compound	symmetry	case	functional	remark	result
GaZn2Rh(0001) slab	P6_3/mmc	15.8-Å-thick slab	optB88-vdW	-	work function 4.43 eV
TaHfVO6(100) slab	P4_2nm	9.5-Å-thick slab	DFT (r2SCAN)	-	ionization potential 5.34 eV
Hf2Ni2GaBi	I-42d	(100) surface, 8.5 Å film	DFT (r2SCAN)	-	electron affinity 4.00 eV
Nb3WSi2C6	P3m1	neutral Si vacancy (site 1 of 2), 36-atom cell	rev-vdW-DF2	-	density of states within about 0.4 eV of the Fermi level 0.466 states/eV per atom
Mg2ScSn	P4/mmm	neutral Sc-on-Sn antisite, 32-atom cell, from the pure elements	hybrid DFT (HSE06)	doubtful: it includes the strain energy of another functional's geometry	defect formation energy 2.69 eV
USeTe	Pnma	-	hybrid DFT (HSE06)	-	density of states within about 0.4 eV of the Fermi level 0.114 states/eV per atom; spin polarisation near the Fermi level 53.14 %; largest spin moment on one atom 1.970 μB
SnInNi3S2	R-3m	Zn_In, site fraction 1/4	DFT (r2SCAN)	-	lattice constant a 5.373 Å; lattice constant c 13.27 Å; mean distance from the doped site to its 6 nearest neighbours 2.661 Å; change in volume per atom -1.427 %
BaCaF2	R-3m	(10-10) surface, 3.8 Å film	r²SCAN+SOC	-	surface energy 0.50 J/m²
AgBS2	C2/c	-	PBEsol+D3(BJ)	-	mean electron mass 0.72 electron masses
Ga5InSb6	P-4m2	-	hybrid DFT (HSE06)	-	computed widest gap near the Fermi level 0.596 eV; computed gap between filled and empty levels 0.596 eV
InGa4AlSb6	Pm	-	SCAN+rVV10	-	computed gap between filled and empty levels 0.000 eV
ordered Ga0.4Al0.6P(100) slab	C2	8.6-Å-thick slab	PBEsol+D3(BJ)	doubtful: it includes the strain energy of another functional's geometry	surface energy 1.81 J/m²
Mo2Zn3O9	P2_1/m	Pb_Mo (site 2 of 2), site fraction 1/4	hybrid DFT (HSE06)	doubtful	computed widest gap near the Fermi level 1.070 eV
NaBa2RuO6	Fm-3m	(110) surface, 5.8 Å film	DFT-PBEsol	-	computed band gap 0.00 eV
In6PAs2Sb3	P3m1	Ge_As (site 2 of 2), site fraction 1/6	DFT-PBEsol	-	substitution energy 0.87 eV
CrV(111) slab	Fd-3m	6.6-Å-thick slab	SevenNet-0 (machine-learned potential)	-	surface energy 3.21 J/m²
ScAlN2	R3m	neutral Sc vacancy (site 1 of 2), 32-atom cell, from the pure elements	DFT (r2SCAN)	-	defect formation energy 9.36 eV
BaSrLa2Co4O10	I4/mmm	-	DFT-PBEsol	doubtful	energy of mixing from BaLaCo2O5 and SrLaCo2O5 in the P4/mmm structure 2.052 meV/atom
ordered H3In0.5Ga0.5NF3	Cm	-	r²SCAN+D3(BJ)	-	mean electron mass 0.55 electron masses
Sn3Pb4Se2Te5	Cm	Sb_Pb (site 4 of 4), site fraction 1/12	hybrid DFT (HSE06)	-	computed widest gap near the Fermi level 0.546 eV; computed gap between filled and empty levels 0.000 eV
InNi4Zr	F-43m	Ga_In, site fraction 1/4	hybrid DFT (HSE06)	-	density of states within about 0.4 eV of the Fermi level 0.582 states/eV per atom
Ga2Al2La3	Immm	-	DFT (r2SCAN)	-	density 5.308 g/cm³; mean distance to the nearest neighbour 2.851 Å; lattice constant a 4.325 Å; lattice constant b 4.560 Å; lattice constant c 19.36 Å; mean distance from Ga to its 2 nearest neighbours 2.524 Å
NiPt2Ti3Ge3	P3m1	-	DFT (r2SCAN)	-	lattice constant a 4.132 Å; lattice constant c 10.14 Å
Ag2Au6Mn(100) slab	C2/m	8.6-Å-thick slab	MS-B86bl	-	work function 4.55 eV